Simulation summary

compound  symmetry  case  functional  substitution energy E_sub [eV]
lithium triniobate  Cm  Mg at the Li position, site fraction 1/4  SevenNet-0+D3(BJ) (machine-learned potential)  -1.72